{"formula": "barium zinc silicide (BaZnSi2)", "sg": "Pnma, No. 62", "xc": "r2SCAN meta-GGA", "states at the Fermi level [per eV per atom]": 0.15}
{"formula": "Sc6RuRh5", "sg": "Cmmm", "xc": "r2SCAN meta-GGA", "states at the Fermi level [per eV per atom]": 0.24}
{"formula": "Ti5Co6Pd intermetallic", "sg": "Cmmm, No. 65", "xc": "r2SCAN meta-GGA", "states at the Fermi level [per eV per atom]": 0.52}
{"formula": "lanthanum palladium silicide (LaPd2Si)", "sg": "Pnma, No. 62", "xc": "r2SCAN meta-GGA", "states at the Fermi level [per eV per atom]": 0.39}
{"formula": "Ba2PdAu intermetallic", "sg": "P4/mmm, No. 123", "xc": "r2SCAN meta-GGA", "states at the Fermi level [per eV per atom]": 0.52}
{"formula": "CaMn4Sn6 intermetallic", "sg": "I-42m, No. 121", "xc": "r2SCAN meta-GGA", "states at the Fermi level [per eV per atom]": 0.46}
{"formula": "potassium lithium zinc fluoride (K2LiZnF6)", "sg": "Fm-3m, No. 225", "xc": "r2SCAN meta-GGA", "states at the Fermi level [per eV per atom]": 0.43}
{"formula": "YMg16Al12 intermetallic", "sg": "R3m, No. 160", "xc": "r2SCAN meta-GGA", "states at the Fermi level [per eV per atom]": 0.29}
{"formula": "VMo5Rh6 intermetallic", "sg": "Immm, No. 71", "xc": "r2SCAN meta-GGA", "states at the Fermi level [per eV per atom]": 0.60}
{"formula": "SrMgPd2Ga2", "sg": "P-3m1", "xc": "r2SCAN meta-GGA", "states at the Fermi level [per eV per atom]": 0.47}
{"formula": "lanthanum manganese cobalt phosphide (LaMnCoP2)", "sg": "I-4m2, No. 119", "xc": "r2SCAN meta-GGA", "states at the Fermi level [per eV per atom]": 0.54}
{"formula": "TaV2Mo2 intermetallic", "sg": "R-3m, No. 166", "xc": "r2SCAN meta-GGA", "states at the Fermi level [per eV per atom]": 0.80}
{"formula": "lanthanum platinum aluminum boride (La2Pt6AlB)", "sg": "I4mm, No. 107", "xc": "r2SCAN meta-GGA", "states at the Fermi level [per eV per atom]": 0.15}
{"formula": "Sr5Zn2Al", "sg": "I4/mcm", "xc": "r2SCAN meta-GGA", "states at the Fermi level [per eV per atom]": 0.59}
{"formula": "HfTi2Ni3PdAs4", "sg": "Pm, No. 6", "xc": "r2SCAN meta-GGA", "states at the Fermi level [per eV per atom]": 0.19}
{"formula": "Sc3Ni8Zn intermetallic", "sg": "R3m, No. 160", "xc": "r2SCAN meta-GGA", "states at the Fermi level [per eV per atom]": 0.64}
{"formula": "Zr3Ti2In3 intermetallic", "sg": "P6_3/mcm, No. 193", "xc": "r2SCAN meta-GGA", "states at the Fermi level [per eV per atom]": 0.63}
{"formula": "niobium aluminum telluride (Nb6AlTe)", "sg": "Pm-3, No. 200", "xc": "r2SCAN meta-GGA", "states at the Fermi level [per eV per atom]": 1.27}
{"formula": "lithium niobium oxide (LiNb8O14)", "sg": "Pbam, No. 55", "xc": "r2SCAN meta-GGA", "states at the Fermi level [per eV per atom]": 0.17}
{"formula": "MgPdPt4 intermetallic", "sg": "P2_1/m, No. 11", "xc": "r2SCAN meta-GGA", "states at the Fermi level [per eV per atom]": 1.03}
{"formula": "MgZr2Au2 intermetallic", "sg": "P4/mbm, No. 127", "xc": "r2SCAN meta-GGA", "states at the Fermi level [per eV per atom]": 0.62}
{"formula": "Ce2GeNbN5", "sg": "Cmc2_1, No. 36", "xc": "r2SCAN meta-GGA", "states at the Fermi level [per eV per atom]": 0.47}
{"formula": "barium telluride (Ba3Te2)", "sg": "R-3m, No. 166", "xc": "r2SCAN+rVV10", "states at the Fermi level [per eV per atom]": 0.37}
{"formula": "LaRuAl4Ge2", "sg": "P4/mmm", "xc": "r2SCAN meta-GGA", "states at the Fermi level [per eV per atom]": 0.28}